Calculated properties

| Crystal | Symmetry | Functional | Result |
|---|---|---|---|
| AcLa2Nb2O12Ta | Cc, #9 | r²SCAN | bulk modulus 131 GPa |
| HgIn6Te4 (11-1) surface | P-1, #2 | r2SCAN+rVV10 | work function 4.5 eV |